Simulation summary

rev-vdW-DF2//r²SCAN+rVV10 gives bis(cyclopentadienyl)dimethylhafnium adsorbed on a full inhibitor layer of trimethoxy(propyl)silane (bound by Si(nPr)(OMe)3 → SiC5H13O2* + CH2O* + ½ H2; 2.0 per nm²) on W(110) (clean surface) (1.48 nm² surface unit cell) (remark: not checked against measurements) a ΔE_ads for the molecularly adsorbed state (negative = stable) of -0.71 eV. optB88-vdW//r²SCAN+rVV10 predicts that tricarbonyl(trimethylenemethane)ruthenium adsorbed on a full inhibitor layer of (3-aminopropyl)triethoxysilane (bound by APTES + H* → SiC7H18NO2* + C2H6O; 1.4 per nm²), less one molecule per cell, on amorphous SiO2 with 4.1 OH per nm² (1.45 nm² cell) (remark: not checked against measurements; one patch of a glass that a learned potential made; the slab has a lower form) has a ΔE_ads for the molecularly adsorbed state (negative = stable) of -0.98 eV. rev-vdW-DF2//r²SCAN+rVV10 gives dicarbonyl(methylcyclopentadienyl)(nitrosyl)molybdenum adsorbed on a full inhibitor layer of acetylacetone (enol) (bound by Hacac + NH2* → C5H7O2* + NH3; 3.4 per nm²), less one molecule per cell, on amorphous Si3N4 with 4.3 NH2 and 4.3 NH per nm² (1.16 nm² cell) (remark: not checked against measurements; one patch of a glass that a learned potential made; the slab has a lower form) a ΔE_ads for the molecularly adsorbed state (negative = stable) of -0.73 eV. optB88-vdW//r²SCAN+rVV10 predicts that TiCl4 adsorbed on a full inhibitor layer of acetylacetone (enol) (bound by Hacac → C5H7O2* + ½ H2; 2.5 per nm²), less one molecule per cell, on Ru(0001) (clean surface) (1.57 nm² surface unit cell) (remark: not checked against measurements) has a ΔE_ads for the molecularly adsorbed state (negative = stable) of -1.31 eV. r²SCAN+rVV10 predicts that H2 adsorbed on a full inhibitor layer of acetic acid (bound by AcOH + OH* → C2H3O2* + H2O; 5.4 per nm²) on amorphous Al2O3 with 7.2 OH/nm² (1.11 nm² surface unit cell) (remark: this method missed its lab check on layers' densities and losses; one patch of a glass that a learned potential made; the reference surface relaxed to a lower form; the slab has a lower form) has a ΔE_ads for the molecularly adsorbed state (negative = stable) of -0.09 eV. RPBE//r²SCAN+rVV10 gives (dimethylamino)dimethyl(3,3,3-trifluoropropyl)silane adsorbed on Cu(111) (clean surface) (0.88 nm² surface unit cell) (remark: not checked against measurements; crowded by its periodic images) a ΔE_ads for the molecularly adsorbed state (negative = stable) of 1.01 eV. optB88-vdW//r²SCAN+rVV10 predicts that H2 adsorbed on pristine C54-TiSi2(001) (1.57 nm² surface unit cell) (remark: not checked against measurements; the slab has a lower form) has a ΔE_ads for the molecularly adsorbed state (negative = stable) of -0.37 eV. rev-vdW-DF2//r²SCAN+rVV10 predicts that bis(ethylcyclopentadienyl)ruthenium adsorbed on a full inhibitor layer of 3-hexyne (bound by hexyne + H* → C6H11*; 3.0 per nm²), less one molecule per cell, on hydroxylated m-ZrO2(-111) surface (4.5 bridging OH/nm²) (1.33 nm² surface unit cell) (remark: not checked against measurements; the reference layer relaxed to a lower form) has a ΔE_ads for the molecularly adsorbed state (negative = stable) of -0.63 eV. optB88-vdW//r²SCAN+rVV10 predicts that tetrakis(dimethylamido)hafnium adsorbed on model native oxide of W: a-WO3, 4.1 OH nm⁻² (1.46 nm² surface unit cell) (remark: not checked against measurements; one patch of a glass that a learned potential made) has a ΔE_ads for the molecularly adsorbed state (negative = stable) of -2.04 eV. RPBE//r²SCAN+rVV10 predicts that bis(dimethylamino)dimethylsilane adsorbed on O-covered TiN(111) (1 ML O in the sites the next N layer would occupy), 1/3 of the O carrying H (0.93 nm² surface unit cell) (remark: not checked against measurements) has a ΔE_ads for the molecularly adsorbed state (negative = stable) of 0.22 eV. optB88-vdW//r²SCAN+rVV10 predicts that (cyclopentadienyl)tris(dimethylamido)hafnium adsorbed on a full inhibitor layer of pivalic acid (bound by tBuCOOH + OH* → C5H9O2* + H2O; 3.3 per nm²) on amorphous HfO2 with 6.7 OH/nm² (1.19 nm² surface unit cell) (remark: not checked against measurements; one patch of a glass that a learned potential made) has a ΔE_ads for the molecularly adsorbed state (negative = stable) of -0.94 eV. RPBE//r²SCAN+rVV10 gives dichlorobis(cyclopentadienyl)hafnium adsorbed on bare Pt(111) (1.07 nm² cell) (remark: not checked against measurements; a lower, reacted state exists; its electronic state is in doubt) a ΔE_ads for the molecularly adsorbed state (negative = stable) of 1.05 eV. optB88-vdW//r²SCAN+rVV10 gives MoOCl4 adsorbed on a full inhibitor layer of bis(dimethylamino)dimethylsilane (bound by SiMe2(NMe2)2 → SiC6H17N2* + ½ H2; 2.0 per nm²) on Mo(110) (clean surface) (1.54 nm² surface unit cell) (remark: not checked against measurements; the adsorbed precursor is ionized, so this holds only at about one per cell) a ΔE_ads for the molecularly adsorbed state (negative = stable) of -2.80 eV. r²SCAN+rVV10 gives MoCl5 adsorbed on a full inhibitor layer of aniline (bound by aniline → C6H6N* + ½ H2; 4.3 per nm²), less one molecule per cell, on pristine NiAl(110) (0.92 nm² surface unit cell) (remark: not checked against measurements; the inhibitors move aside, over an unknown barrier) a ΔE_ads for the molecularly adsorbed state (negative = stable) of -2.65 eV. r²SCAN+rVV10 gives (ethylcyclopentadienyl)(pyrrolyl)ruthenium adsorbed on amorphous TiO2 with 4.1 OH/nm² (1.46 nm² surface unit cell) (remark: not checked against measurements; one patch of a glass that a learned potential made) a ΔE_ads for the molecularly adsorbed state (negative = stable) of -1.77 eV. rev-vdW-DF2//r²SCAN+rVV10 gives bis(acetylacetonato)dicarbonylruthenium adsorbed on amorphous Ta2O5 with 4.7 OH per nm² (1.27 nm² cell) (remark: not checked against measurements; crowded by its periodic images; one patch of a glass that a learned potential made; the slab has a lower form) a ΔE_ads for the molecularly adsorbed state (negative = stable) of -1.48 eV.